First-principles data

Crystal, Space group, Theory, Result
tetragonal CaGa2Mg, No. 123, r²SCAN, Mg–Ga nearest-neighbor distance 2.86 Å; Ca–Ga nearest-neighbor distance 3.19 Å
barite-type BaO4Se, -, r2SCAN shifted to the HSE06 gap, lowest photon energy with direct absorption coefficient α_dir ≥ 1 μm⁻¹ 6.74 eV; calculated excess of the optical onset over the energy gap 0.58 eV; lowest photon energy with direct absorption coefficient α_dir ≥ 10 μm⁻¹ 7.09 eV; α_dir(589 nm) 0.00 per μm; maximum theoretical PV efficiency for a 0.5-micrometer-thick absorber (direct absorption only) 0.0 %
Pd(NO3)2, P21/c, r2SCAN+rVV10, bulk modulus B_0 33 GPa
monoclinic O2Tc, -, r²SCAN, C46 -67.6 GPa